Task: estimate the PBE result for HfC (hafnium(IV) carbide) [Fm-3m] (on the lattice of HfN).
Answer: avg. NN distance r_NN 2.274 Å and average C-site bond length (6 nearest neighbors) 2.274 Å